Simulation summary

formula; case; functional; remark; result
amorphous In-Ga-O with In:Ga = 1:2; O atom (bonded to 3 In and 1 Ga at 2.11 to 2.19 Å), sample 5, generated by quenching, no defect introduced; r²SCAN with semicore states; "such values missed their lab check; a learned potential made the glass"; C_Q(¹⁷O) 2.54 MHz
amorphous In-Ga oxide (In:Ga = 1:5); O atom (bonded to 3 Ga at 1.82 to 1.99 Å), defect-free, quenched sample 8; r²SCAN with semicore states; "such values missed their lab check; a learned potential made the glass"; C_Q(¹⁷O) 5.00 MHz
a-InGaZnO4; "O atom (bonded to 2 Ga and 1 Zn; 3.15 Å from the defect) at interstitial H (charge +1; as a hydroxyl; nearest metals Ga at 2.3 Å, In at 2.5 Å, Zn at 2.5 Å, In at 2.8 Å and In at 3.4 Å)"; LAK on r²SCAN geometries; "such values missed their lab check; a learned potential made the glass; includes a lasting rearrangement of the glass"; C_Q(¹⁷O) 5.56 MHz
amorphous multicomponent oxide with In, Ga and Zn cations in a mole ratio of 1:2:1; O atom (bonded to 1 In and 2 Ga at 1.82 to 2.28 Å), sample 6, generated by quenching, no defect introduced; r²SCAN with semicore states; "such values missed their lab check; a learned potential made the glass"; C_Q(¹⁷O) 4.35 MHz
amorphous In-Ga-Zn oxide (In:Ga:Zn = 3:1:2); "O atom (bonded to 2 In and 2 Zn; 3.05 Å from the defect) at an O vacancy holding one H (charge +1; as H on metal; the missing O was bonded to 1 In and 2 Zn; nearest metals Zn at 1.9 Å, Zn at 2.0 Å, In at 2.1 Å, In at 3.3 Å and Ga at 3.4 Å)"; HSE06 on r²SCAN geometries; "such values missed their lab check; a learned potential made the glass"; C_Q(¹⁷O) 2.95 MHz
amorphous In-Ga-Zn oxide (In:Ga:Zn = 3:1:1); "O atom (bonded to 3 In and 1 Zn; 2.46 Å from the defect) at an O vacancy holding two H (charge 0; as two H on metals; the missing O was bonded to 1 In and 2 Ga; nearest metals Ga at 2.0 Å, Ga at 2.2 Å, In at 2.7 Å, In at 3.4 Å and In at 3.6 Å)"; r²SCAN; "such values missed their lab check; a learned potential made the glass; the sign means little, as η is near 1"; "C_Q(¹⁷O) 2.74 MHz; ηQ 0.96"
amorphous In-Ga-Zn oxide (In:Ga:Zn = 1:1:2); "O atom (bonded to 2 Ga and 1 Zn; 3.66 Å from the defect) at an O vacancy with one H 3.1 Å away (charge -1; as H on metal; the missing O was bonded to 2 Ga and 1 Zn; the metals nearest to the vacant site are In at 1.8 Å, Zn at 2.1 Å, Ga at 2.7 Å, In at 3.0 Å and Ga at 3.1 Å)"; HSE06 on r²SCAN geometries; "such values missed their lab check; a learned potential made the glass; it may ionize in a larger cell; metals trap two of the electrons, and in HSE06 such forms are almost never as stable as charge +1"; C_Q(¹⁷O) 5.11 MHz
amorphous Ga-Zn-O with Ga:Zn = 5:1; "O atom (bonded to 2 Ga and 1 Zn; 3.49 Å from the defect) at an O vacancy (charge 0; the missing O was bonded to 2 Ga and 1 Zn; nearest metals Ga at 1.2 Å, Ga at 1.6 Å, Zn at 2.5 Å, Ga at 3.1 Å and Ga at 3.3 Å)"; r²SCAN; "such values missed their lab check; a learned potential made the glass"; "C_Q(¹⁷O) 5.59 MHz; ηQ 0.31"
amorphous In-Zn-O with In:Zn = 1:2; "O atom (bonded to 1 In and 3 Zn; 3.37 Å from the defect) at an O vacancy holding one H (charge +1; as H on metal; the missing O was bonded to 1 In and 3 Zn; nearest metals Zn at 1.9 Å, Zn at 2.0 Å, In at 2.3 Å, Zn at 2.6 Å and Zn at 3.4 Å)"; r²SCAN; "such values missed their lab check; a learned potential made the glass"; "C_Q(¹⁷O) -1.88 MHz; ηQ 0.79"
amorphous In-Ga-Zn oxide (In:Ga:Zn = 2:3:1); "O atom (of a hydroxyl; neighbours Ga at 1.84 Å (which has 4 O), In at 2.13 Å (6 O); H at 1.029 Å; 1.03 Å from the defect) at interstitial H (charge -1; as a hydroxyl; nearest metals Ga at 2.1 Å, Ga at 2.3 Å, In at 2.4 Å, Zn at 2.7 Å and Zn at 3.2 Å)"; r²SCAN; "such values missed their lab check; a learned potential made the glass; the structure isn't a minimum in HSE06; metals trap two of the electrons, and in HSE06 such forms are almost never as stable as charge +1"; "C_Q(¹⁷O) 6.59 MHz; ηQ 0.29"
amorphous In-Ga-O with In:Ga = 2:1; O atom (bonded to 3 In and 1 Ga at 2.05 to 2.53 Å), sample 6, generated by quenching, no defect introduced; LAK on r²SCAN geometries; "such values missed their lab check; a learned potential made the glass"; C_Q(¹⁷O) 3.96 MHz
a-In2O3; "O atom (bonded to 3 In; 3.62 Å from the defect) at an O vacancy holding one H (charge +1; as H on metal; the missing O was bonded to 4 In; nearest metals In at 2.3 Å, In at 2.4 Å, In at 2.5 Å, In at 2.6 Å and In at 3.5 Å)"; LAK on r²SCAN geometries; "such values missed their lab check; a learned potential made the glass"; C_Q(¹⁷O) 5.14 MHz